Simulation summary

When Al1 B1 P1 Sb1 in No. 156 is calculated with r²SCAN+D3(BJ), the calculated band gap is 0.88 eV.
When Ag1 Au1 Cu10 in No. 12 is calculated with MACE-MPA-0 (machine-learned potential), the volume is 13.1 Å³ per atom.
When As5 Ge1 Ta3 in No. 5 is calculated with GGA-PBEsol, the energy of formation is -0.19 eV per atom.
When Au1 F6 Rb1 in No. 148 is calculated with GGA-PBEsol, the lowest optical phonon at the zone centre (negative if imaginary) is 55.27 cm⁻¹, the mean electronic relative permittivity is 2.458, the long-wavelength refractive index (mean over directions) is 1.568 and the birefringence (extraordinary less ordinary index) is 0.034.
We ran r²SCAN on C2 Si1 Ti1 in No. 115 (-1.5% strain applied along the [110] axis) and found that its volume is 11.7 Å³ per atom.
When Li2BeSnS4 in I-4 (on the lattice of Li2BeSnSe4) is calculated with r²SCAN, the mean distance to the nearest neighbour is 2.341 Å and the mean distance from the S site to its first shell of neighbours is 2.202 Å.
We ran r²SCAN on RaAlInTe4 in I222 (-1.2% uniaxial strain along [100]) and found that its volume is 38.7 Å³ per atom.
When As1 Ba4 Br1 Cl1 Rh1 in No. 10 (+2% strain applied along the [010] axis) is calculated with r²SCAN+D3(BJ), the lowest optical phonon at the zone centre (negative if imaginary) is 27.54 cm⁻¹.
When Ba1 Pd1 Sb1 in No. 187 (same cell size and shape as BaPdAs) is calculated with GGA-PBEsol, the calculated band gap is 0.00 eV.
When Au1 Cu2 In6 Pd3 in No. 148 is calculated with r²SCAN, the volume is 20.2 Å³ per atom.
When Ge2 Hf1 Te2 Ti1 in No. 99 is calculated with rMS-RPBEl, the calculated band gap is 0.00 eV.
When Ir3 Ru1 in No. 187 is calculated with GGA-PBEsol, the density is 20.24 g/cm³, the mean distance to the nearest neighbour is 2.665 Å, the lattice constant a is 2.713 Å, the lattice constant c is 8.726 Å and the mean distance from the Ir site to its 12 nearest neighbours is 2.705 Å.